First-principles data

amorphous In-Ga-Zn oxide (In:Ga:Zn = 4:2:3), O atom (of a hydroxyl; neighbours Zn at 1.98 Å (which has 4 O), Zn at 2.05 Å (4 O), Zn at 2.06 Å (4 O); H at 0.989 Å; 0.99 Å from the defect) at interstitial H (charge +1; as a hydroxyl; nearest metals Zn at 2.3 Å, Zn at 2.4 Å, Zn at 2.8 Å, In at 2.9 Å and Zn at 2.9 Å); LAK ΔSCF on r2SCAN geometries (remark: a learned potential made the glass; without the cell's charged background, about 0.2 eV higher per unit of positive charge); ΔEB(O 1s) with respect to the pristine-film O average: 1.51 eV